DFT results

slab of Ge(111) whose top-layer atoms are each capped with one H, etch step (*Ge)GeH2Cl + HCl(g) → *GeH + GeH2Cl2(g) (HCl breaking the last Ge-Ge back bond), simulation cell of 1.25 nm² by HSE06-D3(BJ)//r²SCAN+rVV10 (remark: its k-points omit Γ, so the gap may be too wide) => computed E_g of the thin slab before reaction, surface states included 1.82 eV, highest occupied level of the slab relative to the vacuum level before reaction -5.11 eV, pre-reaction lowest unoccupied energy level of the slab with respect to vacuum -3.29 eV, computed electronic band gap of the thin slab in the transition structure, with surface states included 1.59 eV, computed E_LUMO − E_HOMO of the reacted thin slab (surface states counted, any gas product removed) 1.82 eV, top of the slab's occupied states relative to vacuum at the end of the step, with any evolved gas removed -4.87 eV
NaCl in Fm-3m, no. 225, shear plane (001), shear direction [110], remaining stresses zero by r2SCAN (remark: this method missed its lab check) => ideal shear strength (ISS) taken as the first peak in true stress 2.76 GPa, ratio of ideal shear strength to shear modulus 0.191
amorphous In-Ga-Zn oxide (In:Ga:Zn = 3:2:1), O atom (bonded to 2 Ga and 1 Zn at 1.83 to 2.04 Å), defect-free, quenched sample 7 by LAK on r²SCAN geometries (remark: such values missed their lab check; a learned potential made the glass) => ¹⁷O quadrupole coupling C_Q (eQV_zz/h) 5.25 MHz
gaseous CoCp(C4H6), name: (butadiene)(cyclopentadienyl)cobalt by ωB97M-V//ωB97X-D3(BJ) (remark: a ground state's spin is unsure) => Co 3d character of the excess-electron orbital in the rearranged anion 91 %, C 2p character of the excess-electron orbital in the rearranged anion 6 %, r.m.s. radius of the captured electron's orbital in the anion after structural rearrangement 1.0 angstrom
beta-Ga2O3 in C2/m, Mo on Ga's site, on the Ga site with 4 O neighbours at a mean 1.84 Å, net spin 0 μB at charge +3 and 1 μB at charge +2, in a metastable form at charge +2 by DD-r²SCAN + one-dimensional multiphonon theory with HSE06 coupling (remark: other routes probably dominate; such values missed their lab check badly, and real capture can be far faster) => σ_n(T = 300 K) for direct multiphonon capture of an electron at a defect of charge +3 5.9e-22 cm²
BN in F-43m, C on N's site next to C on N's site, in its lowest form at each charge by HSE06 (remark: not checked against measurements) => CTL (0/-1) referenced to the valence band edge, cell volume changed hydrostatically by -1.5% 1.706 eV, CTL (0/-1) referenced to the valence band edge, cell volume changed hydrostatically by +1.5% 1.672 eV, defect level (0/-1) above E_v with -2% biaxial strain in the (001) plane, in the energetically preferred orientation 1.844 eV, defect level (0/-1) above E_v with +2% biaxial strain in the (001) plane, in the energetically preferred orientation 1.569 eV, defect level E(0/-1) − E_v in the most stable orientation, uniaxially stressed along [110] to -1% strain 1.774 eV, defect level E(0/-1) − E_v in the most stable orientation, uniaxially stressed along [110] to +1% strain 1.661 eV
bare (10-10) surface of AlN, ordered monolayer of the carboxylic acid C7H6O2 (R-COOH → RCOO* + H*, R = phenyl, H* on a surface anion), packing density 2.59 molecules/nm², 2 per supercell by rev-vdW-DF2 (remark: this kind of calculation missed its lab check) => height of the monolayer's topmost atom above that of the uncoated surface, excluding hydrogen atoms 5.3 angstrom
α-Al2O3, Mo interstitial (Mo_i), charge +2, spin 1, about S6 symmetry, nucleus: Al with 6 O at 1.79 to 2.13 Å, 2.3 Å from the atom with the most spin, mean of 2 alike by PBEsol on HSE06 geometries => aluminum-27 nuclear quadrupole coupling eQV_zz/h -7.96 MHz, site spin magnetisation (Voronoi-cell integration) 0.002 electrons
one H2 molecule on free-standing monolayer 1H-MoSe2 with O in place of one Se of the upper face, in its physisorption well on the upper side by r²SCAN+rVV10 => largest sheet-atom displacement 0.01 angstrom, net spin moment 0.00 Bohr magnetons
an O vacancy near the interface of GeO2 on Ge(111), 4.7 Å into the amorphous GeO2 from interface 1, at a site bonded to 2 Ge by HSE06 (remark: one site in one model; one charge is only metastable; this method missed its lab check; includes rebonding) => mass-weighted displacement ΔQ between charge states +2 and 0 21.7 amu^½ Å
Ta(110) with 3.3 F per nm² on its terrace, etch step *TaF + *F → TaF2(g) (the Ta is an adatom, and takes F from the terrace), 1.23 nm² cell by transition-state theory on RPBE//r²SCAN+rVV10 (remark: not checked against measurements; a higher saddle may lie on the way; its electronic state is in doubt; the products lie above the transition state) => log10 of the barrier-crossing rate constant in s⁻¹ at 25 °C 3.6, log10 of the barrier-crossing rate constant in s⁻¹ at 250 °C 7.6, log10 of the barrier-crossing rate constant in s⁻¹ at 600 °C 9.6
amorphous SiO2 capped with amorphous Al2O3, O atom (bonded to 1 H at 0.99 Å and 2 Al at 1.82 to 1.83 Å; bonded to the added H; 4.6 Å into the amorphous Al2O3 from the interface) at an O vacancy with added 2 H (charge +2; 3.0 Å into the amorphous Al2O3 from the interface) in a stack by HSE06 (remark: one small model of the interface) => net charge on O from ground-state IAO population analysis -0.78 e
cubic SrTiO3 (Pm-3m) doped with Ta on 6.25% of the Ti sites (1.0×10²¹ cm⁻³), periodic neutral impurities, r2SCAN lattice of the undoped host, spin-orbit coupling neglected by TASK on r²SCAN geometries (remark: the same calculation in HSE06 missed its lab check; forms that distort the whole host were lower) => computed E_g(charged) − E_g(neutral) for the undoped host with as many extra electrons in jellium 0.101 eV, optical mass of the pristine host at the same free-electron density with compensating jellium 0.763 m0, unscreened free-carrier plasma energy of the undoped crystal with as many electrons and a uniform neutralising background 1.38 eV
AuAl2 in Fm-3m, no. 225, bound B–vacancy pair, with the vacancy on the Al site, by PBEsol on rescaled r²SCAN geometries (remark: not checked against measurements; the lowest interstitial has a host atom off its site, which may take a high barrier to reach) => log₁₀ c_v for 50% B trapping at 100 °C (c_v in vacancies per host atom) -30.4, log₁₀ c_v for 50% B trapping at 400 °C (c_v in vacancies per host atom) -16.9, log₁₀ c_v for 50% B trapping at 800 °C (c_v in vacancies per host atom) -10.7
Si(111), with one H on each top Si atom, after adsorbing 6.9 H per nm², 1.15 nm² cell by r²SCAN+rVV10 (remark: a rebuilt layer, which a real surface needn't reach; this method missed its lab check on level shifts) => valence-band maximum (VBM) of the upper half-slab on the absolute vacuum scale -5.05 eV, conduction band minimum of the slab's upper half relative to vacuum -3.66 eV
dissociation N2H4* → NH2NH* + H* on the Mo(110) surface precovered with 1.1 toluene molecules per nm², in-plane cell area 1.75 nm² by optB88-vdW//rev-vdW-DF2 (remark: the same calculation in rev-vdW-DF2 missed its lab check on clean surfaces' barriers) => E_a from the adsorbed reactant 0.55 eV, E_a of the reverse step, with the products adsorbed apart as the reference 1.87 eV
reaction Ru(Me-amd)2(CO)2* → Ru(CH3NC(CH3)NCH2)(Me-amd)(CO)2* + H* on Ru(0001) precovered with 12.6 Si per nm², 1.59 nm² cell, Me-amd: N,N'-dimethylacetamidinate by optB88-vdW//rev-vdW-DF2 (remark: the same calculation in rev-vdW-DF2 missed its lab check on clean surfaces' barriers; the surface itself rearranges; the layer rearranges into a higher form than its reference, and a lower one may exist; an adsorbed state may be short-lived; the layer has a lower arrangement that the search missed; the search may have missed a lower arrangement of the layer) => E_a of the reverse step, with the products adsorbed apart as the reference 2.73 eV
wurtzite ZnO in P63mc, Ag on Zn's site next to F on O's site, charge +1, spin 1/2, about Cs symmetry, nucleus: O with 3 Zn at 1.94 to 1.99 Å and 1 Ag at 2.05 Å, 2.05 Å from the atom with the most spin, mean of 2 alike by r²SCAN on HSE06 geometries (remark: in a test radical the isotropic part was over 25% off the all-electron value) => ¹⁷O Fermi contact term -23.1 MHz, ¹⁷O dipolar hyperfine coupling T (A∥ = a_iso + 2T) -22.5 MHz
NaCl-type Al0.75Sc0.25N with 2.08% Ca and 2.08% Si substitution on the cation sublattice, fully relaxed Al34Sc12SiCaN48 supercell, one special quasi-random structure by r²SCAN+rVV10 (remark: not checked against measurements) => lattice parameter a 4.185 angstrom
reaction Ni(iPr-dad)2* → Ni(CH3CH(CH3)NCHCHNC(CH3)CH3)(iPr-dad)* + H* on Al/Ni-terminated NiAl(110) precovered with 21.9 Ni per nm², 1.64 nm² cell, iPr-dad: 1,4-diisopropyl-1,4-diazabutadiene by rev-vdW-DF2 (remark: this method missed its lab check on clean surfaces' barriers; it binds differently on the clean surface) => E_TS(covered) − E_TS(clean), both relative to the gas phase -1.60 eV
ScCp2Cl adsorbed on Al/Sc-terminated Al3Sc(111) precovered with 2.5 (Cp) per nm², in-plane cell area 2.03 nm² by optB88-vdW//rev-vdW-DF2 (remark: the same calculation in rev-vdW-DF2 missed its lab check on clean surfaces; an adsorbed state may be short-lived) => energy of adsorption (negative = exothermic) -1.22 eV, adsorption energy penalty vs. the clean surface (positive = weaker binding) 0.29 eV
the gas-phase ligand exchange WBr5 + SiH(CH3)3 → WHBr4 + SiBr(CH3)3 by ωB97X-D3(BJ) => reacting W-Br bond length in reactant 1 2.39 angstrom, first-reactant Mayer bond order for the W–Br bond that undergoes reaction 1.20, Hirshfeld charge of W in the first reactant 0.39 e, reacting Si-H bond distance in reactant 2 1.49 angstrom, Si–H Mayer bond order in the second reactant (reacting bond) 0.94, charge on the silicon centre in the second reactant by Hirshfeld partitioning 0.36 e
cubic BN (F-43m) doped with Ge on 3.12% of the B sites (2.7×10²¹ cm⁻³), periodic neutral impurities, r2SCAN lattice of the undoped host, spin-orbit coupling neglected by HSE06 on r²SCAN geometries (remark: this method missed its lab check) => computed E_g(charged) − E_g(neutral) for the undoped host with as many extra electrons in jellium -0.117 eV, optical mass of the pristine host at the same free-electron density with compensating jellium 0.420 m0, unscreened free-carrier plasma energy of the undoped crystal with as many electrons and a uniform neutralising background 2.95 eV
interstitial H near the nitrided SiO2/4H-SiC(11-20) interface, 2.3 Å into the amorphous SiO2 from interface 1, bonded to 1 N at charge +1, bonded to 1 Si at charge -1, Fermi level at the VBM of 4H-SiC, against H2 molecules by HISS (remark: one site in one model; not checked against measurements) => defect formation energy E_f for q = 0 2.55 eV
ZnS in F-43m, Li on Zn's site at the Zn core of the 30° Shockley partial, Burgers vector 1/6⟨112⟩, line along ⟨110⟩, glide plane (111), core structure: glide set, unreconstructed, one defect per 15.2 Å of line by HSE06 on r²SCAN geometries (remark: the same calculation in r2SCAN missed its lab check in Si; includes the potential of a charged line, which depends on the cell) => defect–dislocation binding energy for q = -1, positive for attraction 0.93 eV
cyclo[CH2CH2CHCHCH2CHCHCH](ads) → cyclo[CH2CHCHCH2CHCHCHCH](ads) + H(ads) over Al/Cu-terminated θ-CuAl2(101) by harmonic transition-state theory on optB88-vdW//rev-vdW-DF2 (remark: the same calculation in rev-vdW-DF2 missed its lab check on barriers; the surface itself rearranges) => log₁₀(k_−1/s⁻¹), reverse step, per site with θ = 1 for each reacting adsorbate, T = 300 °C 7.9
wurtzite GaN (0001) film sandwiched between short-circuited IrO2-terminated SrIrO3(001) electrodes, 8 cation planes, cubic perovskite SrIrO3 electrodes strained to the film, single domain by LDA on r²SCAN+rVV10 geometries (remark: the same calculation in r2SCAN+rVV10 missed its lab check; an electrode reconstructed; an interface reacted; sensitive to spin; includes any change in the interface's bonding) => electron barrier with polarization pointing away from the electrode minus that with it pointing toward the electrode 0.18 eV
amorphous phase of Na2Si2O5, reaction Na-O + H2 → Na-H + H-O of one molecule with one Na-O bond, at one 2.34 Å bond picked for a low transition state and for a low product, with the attacked Na bonded to 4 O, and the leaving O to 1 Si and 3 Na at angles of 101°, 104° and 135° to the bond, with the molecule beside it, before it reacts by r²SCAN+rVV10 (remark: a learned potential made the glass) => internuclear distance r between the attacked sodium and the leaving oxygen 2.34 angstrom, distance between the attacked Na and the attacking H of the molecule 2.76 angstrom, distance between the attacking H of the molecule and the transferred H 0.75 angstrom, distance between the leaving O and the transferred H 3.56 angstrom
cyclo[CH(SiI2)CHCHCHCH](ads) → C5H5(ads) + SiI2(ads) over Co/Si-terminated CoSi2 (110) by RPBE//rev-vdW-DF2 (remark: further bonds break past the saddle) => E_a from the adsorbed reactant 0.69 eV
organosilicate glass (SiCOH) with CH3/Si = 1/3 (Si30C10O55H30 model), one NH3 molecule, diffusion bottleneck in a single cell, its center 1.11 Å from the closest atom of the guest-free glass, closest contact d(H···H) = 2.08 Å by rev-vdW-DF2 on r²SCAN+rVV10 geometries (remark: not checked against measurements; the glass is a bond-switching model; a lower path may be missing; the top is approximate, as no saddle converged) => permeation energy barrier ΔE_perm (top of the easiest pathway through the glass, with the free gas as zero) 0.36 eV, diffusion barrier (highest point on the lowest-barrier path through the glass, relative to the lowest-energy site) 0.87 eV
the reaction HCOOH* → CHOH* + O* on Ir(111) precovered with 2.5 Me-amd per nm², 1.61 nm² cell, Me-amd: N,N'-dimethylacetamidinate by optB88-vdW//rev-vdW-DF2 (remark: the same calculation in rev-vdW-DF2 missed its lab check on clean surfaces' barriers; it binds differently on the clean surface; the clean surface's cell may differ in width) => E_TS(covered) − E_TS(clean), both relative to the gas phase -0.09 eV
Mn_2 on low-temperature (α) cristobalite SiO2(101), 4.9 F·nm⁻², minimum-energy configuration found, non-reacted with the surface by HSE06+D3(BJ)//r²SCAN+rVV10 (remark: the same calculation in r2SCAN+rVV10 missed its lab check; rests on an intact structure that is metastable against reacting with the surface) => energy per atom to break the cluster up completely into isolated adatoms on the surface 0.03 eV, binding energy of one atom to the rest of the adsorbed cluster, relative to an isolated adatom (positive if bound) 0.06 eV, average binding energy per atom of the supported cluster, free-atom reference (positive = bound) 0.34 eV